crystal; symmetry; system; theory; remark; result
clean (0001) surface of ruthenium; -; band of the Ru-O stretch of O bonded to C and Ru (one mode per cell) at the reacting site after the step CoCp(CO)2 → Co(C5H5)(CO)* + CO*, 1.0 nm² cell; rev-vdW-DF2; the product may have lower forms; average length of the stretching bonds 2.203 Å
hydroxylated monoclinic-phase HfO₂(001) at 7.6 bridging OH per nm²; -; "reaction O-H* + O-AlMe2* → (O)2AlMe* + CH4 (later ligand exchange; following O-H* + AlMe3 → O-AlMe2* + CH4; the grafted Al is bonded to two O and one OH of the surface), 1.06 nm² cell"; rev-vdW-DF2//r2SCAN+rVV10; "r2SCAN+rVV10 missed its lab check on barriers; other bonds change too"; reverse energy barrier from the product state before desorption 1.78 eV
the reaction CH4* → CH3* + H* on Si-terminated Mo3Si(110) precovered with 7.4 CH3 per nm²; -; 1.35 nm² cell; rev-vdW-DF2; "this method missed its lab check on clean surfaces' barriers; the layer rearranges into a lower form than its reference; the layer has a lower arrangement that the search missed; the barrier may be too high, as the path starts above the reactants' lowest state; the layer rearranges into a higher form than its reference, and a lower one may exist"; transition-state energy relative to the separately adsorbed products 0.50 eV
Si(100)-(2×1), with one OH and one H on each dimer, and every OH on the same side of the row; -; "band of the symmetric Si-C stretch of CH3 bonded to Si (mixed with the symmetric Si-O stretch of O bonded to two Si; one mode per cell) at the reacting site after the step O-H* + SiMe3(NMe2) → O-SiMe3* + HNMe2, 1.2 nm² cell"; rev-vdW-DF2; "not checked against measurements; the product may have lower forms"; infrared band strength per cell for out-of-plane polarisation 1.3 km/mol
TiN(001)/m-ZrO₂(010)/TiN(001) stack with 5.5 extra O atoms per nm²; -; "N vacancy (4.3 Å into the electrode from the electrode's outer plane; nearest its centre are Ti at 2.1 Å, Ti at 2.2 Å and Ti at 2.2 Å) in a stack"; PBEsol on r2SCAN geometries; "atoms' shifts narrowly missed their lab check; one small model of the interface"; defect-induced N 1s BE shift without final-state effects (mean of 3 atoms 3.1 Å from the defect center) 0.07 eV
cubic diamond (carbon); -; copper at an interstitial site, charge -2, 1 unpaired electron, no free-carrier scattering, 1e20 defects/cm³; PBEsol (partly with r2SCAN force constants) + T-matrix and Boltzmann transport; "the same calculation in r2SCAN missed its lab check on dopants that give free carriers; leaves out scattering by the defect's spin or reorientation; from a small supercell, whose images affect the defect strongly"; "thermal conductivity (lattice part, 200 K) 428 W/m·K; thermal conductivity (lattice part, 400 K) 300 W/m·K; thermal conductivity (lattice part, 600 K) 284 W/m·K"
single Na adatom on the Mo(100) surface; -; -; DFT-PBEsol; the same calculation in r2SCAN+rVV10 missed its lab check on barriers; lowest-barrier direction's hop activation energy 0.119 eV
interstitial H near the interface of SiO2 on relaxed Si0.25Ge0.75(001); -; 2.8 Å into the amorphous SiO2 from interface 2, bonded to 1 Ge at charge +1, bonded to 1 H at charge -1; HISS; "one site in one model; shallow levels aren't counted; the defect moves or rebonds away from this site; its depth differs with its charge"; "stable charge state at the VBM of Si₀.₂₅Ge₀.₇₅ 1 e; charge state with the lowest formation energy for E_F at the CBM of Si₀.₂₅Ge₀.₇₅ -1 e"
Ge-Ge bond of the germanium cluster model GeH₂(GeH₃)-GeH₃ undergoing oxidation by H₂O₂ plus HF in aqueous solution; -; 3 further explicit waters, etchant at 1 mol/L, its parts already together, one-step oxidation; LC-ωPBE-D3(BJ)/SMD//B3LYP-D4; "this method missed its lab check; the change with temperature is unreliable; B3LYP-D4 and ωB97M-V disagree, so the saddle may be misplaced; ωB97M-V's barriers for Ge and SiGe are far above those from measured etch rates"; log10 of the reaction rate per bond in 1/s from the Eyring equation at 80 °C with the preassociated etchant complex at 1 M -16.9
gallium monoarsenide; -; silicon–gallium defect pair (Si_As–Ga_As), charge -1, Cs symmetry, local vibrational mode: the 2nd highest of 3; HSE06 at r2SCAN's lattice; the structure may be metastable in r2SCAN; harmonic vibrational frequency (64-site supercell, single k-point) 389 cm^-1
hydroxylated α-cristobalite SiO₂(101) (single silanols, 4.9 OH/nm²); -; "band of the symmetric Si-C stretch of CH3 bonded to Si (mixed with the symmetric Si-O stretch of O bonded to two Si; one mode per cell) at the reacting site before the step O-SiMe3* + SiCl4 → O-SiCl3* + SiMe3Cl (earlier: SiMe3(NMe2) binds at O-H and loses NMe2 as HNMe2), 1.6 nm² cell"; DFT-PBEsol; "not checked against measurements; less sure, as it couples to atoms that were held; rough, from few k-points"; infrared band strength per cell, summed over the two in-plane axes 1.7 km/mol
amorphous indium gallium zinc oxide with an atomic ratio of In:Ga:Zn = 5:1:3; -; "O atom (neighbours Zn at 1.99 Å (which has 3 O), In at 2.13 Å (5 O), In at 2.25 Å (6 O), In at 2.41 Å (5 O); 2.51 Å from the defect) at an O vacancy (charge 0; the missing O was bonded to 2 In and 2 Zn; nearest metals Zn at 1.6 Å, Zn at 1.7 Å, In at 2.0 Å, In at 2.3 Å and Ga at 3.3 Å)"; LAK on r2SCAN geometries; "such values missed their lab check; a learned potential made the glass; the structure isn't a minimum in HSE06"; "C_Q(¹⁷O) 5.13 MHz; asymmetry parameter of the nuclear quadrupole interaction 0.28"
Zn4SeS3; P-43m; interstitial Si, an ordered alloy; DFT-HSE06; "a lower state may be missing; the host's gap may be too narrow; this method missed its lab check"; "E(+2/0) - E_VBM 1.60 eV; E_CBM - E(+2/0) 1.43 eV"
Ge-on-Hf substitutional defect near the amorphous HfO₂/amorphous SiO₂ heterointerface; -; 0.1 Å into the amorphous HfO2 from interface 2, at a site bonded to 7 O; TASK; "one site in one model; the glass itself may hold the carrier; includes a wider rearrangement of the stack; involves a charge at which the stack's own anions bond to each other; the same calculation in HSE06 missed its lab check"; (+2/0) charge transition level above the a-HfO₂ VBM 0.05 eV
amorphous phase of SrTiO₃; -; reaction Sr-O + NH3 → Sr-NH2 + H-O of one molecule with one Sr-O bond, at one 2.41 Å bond picked for a low transition state, with the attacked Sr bonded to 7 O, and the leaving O to 2 Ti and 1 Sr at angles of 106° and 159° to the bond; r2SCAN+rVV10; "not checked against measurements; a learned potential made the glass; other bonds change too; the search is unsure in glasses with a metal"; insertion energy of the intact molecule from the gas phase to a site beside the bond in the empty glass -0.37 eV
anatase titanium(IV) oxide; I4₁/amd; cobalt-for-titanium substitution, charge -2, spin 3/2, about C2 symmetry, nucleus: Ti with 6 O at 1.83 to 2.00 Å, 3.76 Å from the atom with the most spin, mean of 2 alike; DD-PBE0 on HSE06 geometries; hardly checked against measurements for such a metal; "isotropic part of the ⁴⁷Ti hyperfine tensor -0.32 MHz; dipolar hyperfine constant T for ⁴⁷Ti (A∥ = a_iso + 2T) -0.17 MHz"
amorphous AlN; -; reaction Al-N + H2S → Al-SH + H-N of one molecule with one Al-N bond, at one 1.87 Å bond picked as typical, with the attacked Al bonded to 4 N, and the leaving N to 3 Al at angles of 110° and 114° to the bond; PBE0-D3(BJ) on r2SCAN+rVV10 geometries; "the same calculation in r2SCAN+rVV10 missed its lab check on reaction energies; a learned potential made the glass; other bonds change too; the search is unsure in glasses with a metal; the molecule falls apart with no barrier; the attacked bond doesn't fully break"; overall reaction energy from the free gas molecule and guest-free glass to the product (negative if downhill) 2.82 eV
clean CoSi₂(111) (Si-Co-Si trilayer at the surface) after uptake of 12.8 Cl/nm²; -; 1.10 nm² cell; r2SCAN+rVV10; "a rebuilt layer, which a real surface needn't reach; from a provisional projection"; "back-bond strength as mean ICOHP before modification, Co–Si bonds that stay intact at surface Co bonding to 1 added Cl -1.99 eV; avg. ICOHP (Co–Si back bonds, intact), after modification, surface Co bound to 1 added Cl -1.89 eV"
initially bare Ir(111), after adsorbing 7.9 O per nm²; -; 0.76 nm² cell; r2SCAN+rVV10; from a provisional projection; "mean oxygen–iridium ICOHP for added oxygen bound to 3 iridium atoms in a face-centered cubic hollow site -3.37 eV; mean ICOBI bond order of the O–Ir bonds of an fcc-site O adatom bonded to 3 Ir 0.44"
substrate-free ZrO₂ film with a thickness of 6 cation layers, cut parallel to the (100) plane of the polar Pca21 crystal; -; polar axis c, 1×2 cell, bare, doped with 2 Ga for Zr and 1 O vacancy per 51 Å² cell, dopants in the second cation layer; LDA on r2SCAN+rVV10 geometries; "not checked against measurements; includes the doped film's leaving its phase"; "solution energy per Ga, taking up β-Ga₂O₃ and giving off monoclinic ZrO₂ 0.285 eV per Ga; doping-induced change in the vacuum level difference (dopant-side surface minus opposite surface) -0.01 eV"
wurtzite AlN alloyed with Y at 8.33% of the cation sites; -; (0001) film at 0% biaxial strain, one quasi-random Al44Y4N48 cell, lowest unconstrained path found for polarization reversal in 48 formula units; DFT-PBEsol; not checked against measurements; transition-state energy for polarization switching, relative to the initial polar state 73.8 meV per formula unit
H-ended Ge(111), one H bonded to each top-layer Ge atom; -; reaction Ge-H* + TiCl4 → Ge-TiCl3* + HCl (ligand exchange on a hydrogen-ended surface), 1.25 nm² cell; HSE06-D3(BJ)//r2SCAN+rVV10; not checked against measurements; "ΔE‡ (from the adsorbed state) 1.57 eV; TS energy vs. separated reactants 1.07 eV; energy barrier of the reverse surface reaction, from adsorbed products 0.78 eV; ΔE‡_overall, largest rise from any state to a subsequent one, desorption step included 1.57 eV"
extra In atom at an interstitial site near the amorphous Al₂O₃/amorphous InGa₃Zn₂O₈ interface; -; 4.9 Å into the amorphous Al2O3 from interface 2, bonded to 5 O at charge +3, bonded to 2 O at charge +1; DFT-HSE06; "one site in one model; one charge is only metastable; includes a wider rearrangement of the stack; the defect moves or rebonds away from this site; this method missed its lab check"; "(+3/+1) charge transition level above the a-Al₂O₃ VBM 2.77 eV; thermodynamic transition level (+3/+1), energy below the conduction band minimum of amorphous Al₂O₃ 2.67 eV; (+2/+1) charge transition level above the a-InGa₃Zn₂O₈ VBM 2.93 eV; thermodynamic transition level (+2/+1), energy below the conduction band minimum of amorphous InGa₃Zn₂O₈ -0.07 eV; (+2/+1) charge transition level above the a-Al₂O₃ VBM 2.64 eV; thermodynamic transition level (+2/+1), energy below the conduction band minimum of amorphous Al₂O₃ 2.79 eV"
polar orthorhombic Hf₀.₂₅Zr₀.₇₅O₂ (space group 29) with cation-site Ba at 3.12% and compensating O vacancies on 1.56% of the O sublattice; -; stress-free, one quasi-random Zr24Hf7BaO63 cell, single domain, axis 1 the long one and 3 along the polarization as counted from fluorite; DFT-r2SCAN; not checked against measurements; "elastic stiffness constant C11 340 GPa; elastic stiffness constant C22 356 GPa; elastic stiffness constant C33 361 GPa; elastic stiffness constant C23 117 GPa; elastic stiffness constant C13 98 GPa; elastic stiffness constant C12 125 GPa"
gaseous La(OH)(OiPr)2⁺; -; doublet, cation of: hydroxodiisopropoxolanthanum; ωB97X-D3(BJ); -; "shortest centre–ligand La–O bond distance 2.107 Å; maximum centre-to-ligand La–O distance 2.536 Å; narrowest O–La–O angle 100 °; max. bond angle O-La-O 113 °"
metallic rhodium; Fm3̄m; brittle cleavage along a (111) sheet of Mo solutes occupying Rh lattice sites, 4.0 Mo per nm² or 1 per 4 primitive cells of the plane, neutral cell, cut between atomic planes 2.19 Å apart; RPBE on rescaled r2SCAN geometries; "not checked against measurements; may be of another magnetic state"; relaxed cleavage energy (sum over both faces) 3.96 J/m2
aqueous-phase scission of the germanium–oxygen bond in Ge(OGeH₃)₂(OH)-OGeH₃ (a molecular model for GeO₂) by the OH⁻ ion; -; 3 further explicit waters, etchant at 1 mol/L, associative path; LC-ωPBE-D3(BJ)/SMD//B3LYP-D4; this method missed its lab check; "Gibbs energy of activation at 25 °C taken as the largest increase from the reactants or any preceding minimum 46.1 kJ/mol; log₁₀(k_TST/s⁻¹) per bond (25 °C, [etchant] = 1 M) 4.7"
polar o-HfO₂ with 12.5% of the cations replaced by Y, placed by filling adjacent cation planes normal to its b axis in turn, and 3.12% of the O sites vacant for compensation; -; stress-free, Hf28Y4O62 cell, single domain, axis 1 the long one and 3 along the polarization as counted from fluorite; DFT-HSE06; not checked against measurements; "piezo coefficient d33 -1.2 pm/V; piezo coefficient d31 -2.4 pm/V; piezo coefficient d32 -1.8 pm/V; piezo coefficient d15 -1.9 pm/V; piezo coefficient d24 5.8 pm/V; effective piezoelectric coefficient d33,f of a clamped film along c -2.40 pm/V"
amorphous indium gallium zinc oxide with an atomic ratio of In:Ga:Zn = 3:1:1; -; "O atom (bonded to 2 In and 1 Zn; 2.89 Å from the defect) at an O vacancy holding one H (charge +1; as H on metal; the missing O was bonded to 3 In and 1 Zn; nearest metals In at 2.1 Å, In at 2.2 Å, Zn at 2.2 Å, In at 2.4 Å and Ga at 2.9 Å)"; LAK on r2SCAN geometries; "such values missed their lab check; a learned potential made the glass"; C_Q(¹⁷O) 5.20 MHz
thermal ALD of NiSi on Ni/Si-terminated NiSi(010) (axes b < a < c) from Ni(acac)2, then SiH3N(CH3)2; -; doses: 10 Pa for 2 s then 100 Pa for 10 s, with 5 s purges, acac: acetylacetonate; a mean-field microkinetic model on r2SCAN+rVV10//rev-vdW-DF2 (worse than guessing on published processes); "this model missed its lab check; the precursor already loosens a ligand as it lands; the model has no sink for the precursor's carbon, so any that stays limits growth; saturation is unsure, as dense layers rebuild the surface; no growth of NiSi, with solid SiO2 favoured; that may be false, as this functional puts deposition too far uphill"; "net growth per cycle of nickel at a deposition temperature of 100 °C 0.00 atoms/nm²; net growth per cycle of silicon at a deposition temperature of 100 °C 0.00 atoms/nm²; net growth per cycle of nickel at a deposition temperature of 400 °C 0.00 atoms/nm²; net growth per cycle of silicon at a deposition temperature of 400 °C 0.00 atoms/nm²"
amorphous InZnO_x (In/Zn = 1/1); -; "O atom (bonded to 3 In; 2.91 Å from the defect) at interstitial H (charge +1; as a hydroxyl; nearest metals In at 2.6 Å, Zn at 2.6 Å, In at 2.6 Å, In at 2.7 Å and In at 3.2 Å)"; DFT-r2SCAN; "not checked against measurements; a learned potential made the glass; without the cell's charged background, about 0.2 eV higher per unit of positive charge; with the core hole its sign may differ"; "initial-state O 1s binding energy relative to the average for oxygen in the defect-free film -0.21 eV; initial-state contribution to the O 1s binding energy shift, referenced to the same atom with no defect present -0.22 eV"
gold dialuminide; Fm3̄m; lanthanum diffusion by exchange with a vacancy, on Al's site, paired with a vacancy of Al; optB86b-vdW on r2SCAN geometries; not checked against measurements; vacancy–solute binding energy, positive for attraction 1.80 eV